Computed values

When the (010) surface of YIn2N3 in Immm (7.2 Å film) is calculated with PBE+rVV10L (remark: doubtful: it includes the strain energy of another functional's geometry), the E_surf is 0.99 J/m2.

We ran PBEsol on the (001) face of cobalt metal (Co) in Fd-3m, no. 227 (7.6 Å thick) and found that its theoretical band gap E_g is 0.00 eV. When bulk Co (phase not stated) is measured, the band gap is 0 eV (a metal, no gap).

We ran r²SCAN on CdCa3C4O12 in P-1, no. 2 and found that its average bond length from Cd to its 6 closest atoms is 2.322 Å.

We ran r²SCAN on a Sn-for-Co substitution (Sn_{Co}) in nickel cobalt sulphide (NiCo2S4) in I4_1/amd, no. 141 (substitution level 1/8) and found that its electronic DOS in a window of about ±0.4 eV centered on the Fermi energy is 0.566 states/eV per atom.